{"formula": "TiPSe", "sg": "Immm", "case": "(100) surface, 10.0 Å film", "xc": "DFT (r2SCAN)", "surface energy [J/m2]": 1.14}